Computed values

According to r2SCAN+rVV10, polar orthorhombic (Pca21) Hf0.5Zr0.5O2 with Y on 6.25% of the cation sites and P on 6.25% of the cation sites (stress-free, one quasi-random Hf14Zr14Y2P2O64 cell, single domain, axis 1 the long one and 3 along the polarization as counted from fluorite) (remark: not checked against measurements; functionals disagree widely) has a piezoelectric strain coefficient d33 of 0.0 pm/V and a d33,f (clamped film, along c) of -2.30 pm/V. At the HSE06 level, polar orthorhombic (Pca21) Hf0.5Zr0.5O2 with Sc on 3.12% of the cation sites and F on 1.56% of the anion sites (stress-free, one quasi-random Zr16Hf15ScO63F cell, single domain, axis 1 the long one and 3 along the polarization as counted from fluorite) (remark: not checked against measurements) shows a piezoelectric strain coefficient d33 of -1.5 pm/V, a piezoelectric strain coefficient d31 of -4.0 pm/V, a piezoelectric strain coefficient d32 of -2.0 pm/V, a piezoelectric strain coefficient d15 of -3.8 pm/V, a piezoelectric strain coefficient d24 of 6.0 pm/V and a d33,f (clamped film, along c) of -3.21 pm/V. According to HSE06, Pca2₁ HfO₂ with 6.25% Tb on cation sites, compensated by vacancies on 1.56% of O sites (stress-free, one quasi-random Hf30Tb2O63 cell, single domain, axis 1 the long one and 3 along the polarization as counted from fluorite) (remark: not checked against measurements) has a piezoelectric strain coefficient d33 of -1.7 pm/V, a piezoelectric strain coefficient d31 of -3.6 pm/V, a piezoelectric strain coefficient d32 of -1.7 pm/V, a piezoelectric strain coefficient d15 of -3.6 pm/V, a piezoelectric strain coefficient d24 of 5.5 pm/V and a d33,f (clamped film, along c) of -3.17 pm/V. At the r2SCAN+rVV10 level, polar orthorhombic (Pca21) HfO2 with La on 3.12% of the cation sites and V on 3.12% of the cation sites (stress-free, one quasi-random Hf30LaVO64 cell, single domain, axis 1 the long one and 3 along the polarization as counted from fluorite) (remark: not checked against measurements) shows a piezoelectric strain coefficient d33 of -2.5 pm/V, a piezoelectric strain coefficient d31 of -7.0 pm/V, a piezoelectric strain coefficient d32 of -1.8 pm/V, a piezoelectric strain coefficient d15 of -5.2 pm/V, a piezoelectric strain coefficient d24 of 7.3 pm/V and a d33,f (clamped film, along c) of -4.71 pm/V.